Compound; Symmetry; Case; Functional; ρ₀λ product (constant mean free path approximation) [×10⁻¹⁶ Ω m²]
C15 Os2La; No. 227; geometry optimized at the r²SCAN level; DFT (PBEsol); 10.8